[r2SCAN] ZrTi4C5 in C2/m, monoclinic: volumetric mass density = 5.29 g cm⁻³, formation energy with respect to competing phases = 50 meV atom⁻¹, E_coh per atom = 7.18 eV/atom, density of states at the Fermi level = 0.13 per eV per atom
[r2SCAN] Ta3MnFe4Sb4 in P-43m, cubic: volumetric mass density = 10.48 g cm⁻³, formation energy with respect to competing phases = 76 meV atom⁻¹, E_coh per atom = 4.77 eV/atom
[r²SCAN+rVV10] C2Te in R-3m, rhombohedral: volumetric mass density = 4.53 g cm⁻³, E_coh per atom = 5.93 eV/atom, density of states at the Fermi level = 0.004 per eV per atom
[r2SCAN] Mg4Ag3 in I4/mmm, tetragonal: volumetric mass density = 5.36 g cm⁻³, formation energy with respect to competing phases = 2 meV atom⁻¹, E_coh per atom = 2.39 eV/atom, density of states at the Fermi level = 0.27 per eV per atom
[r²SCAN+U] pyrophanite (MnTiO3) in R-3, rhombohedral: volumetric mass density = 4.59 g cm⁻³, formation energy with respect to competing phases = -32 meV atom⁻¹ [expt.: density 4.55 g/cm³]
[r²SCAN+U] Cu2Be4SiO8 in P42/mcm, tetragonal: volumetric mass density = 4.11 g cm⁻³, formation energy with respect to competing phases = 79 meV atom⁻¹
[r2SCAN] CsSbP2O7 in C2, monoclinic: volumetric mass density = 3.68 g cm⁻³, formation energy with respect to competing phases = 45 meV atom⁻¹, E_coh per atom = 4.89 eV/atom
[r2SCAN] Pd5InAs in P4/mmm, tetragonal: volumetric mass density = 10.59 g cm⁻³, formation energy with respect to competing phases = -44 meV atom⁻¹, E_coh per atom = 4.21 eV/atom, density of states at the Fermi level = 0.15 per eV per atom
[r2SCAN] Se5S in C2, monoclinic: volumetric mass density = 4.07 g cm⁻³, formation energy with respect to competing phases = 19 meV atom⁻¹
[r²SCAN+rVV10] Cs2MgHg2Te4 in I222, orthorhombic: volumetric mass density = 5.90 g cm⁻³, formation energy with respect to competing phases = 4 meV atom⁻¹, E_coh per atom = 2.48 eV/atom
[r2SCAN] Rb4NbInP4 in I222, orthorhombic: volumetric mass density = 3.42 g cm⁻³, formation energy with respect to competing phases = -6 meV atom⁻¹, E_coh per atom = 3.17 eV/atom
[r2SCAN] HfTiNb2 in F-43m, cubic: volumetric mass density = 9.02 g cm⁻³, formation energy with respect to competing phases = 79 meV atom⁻¹, E_coh per atom = 5.90 eV/atom, density of states at the Fermi level = 1.19 per eV per atom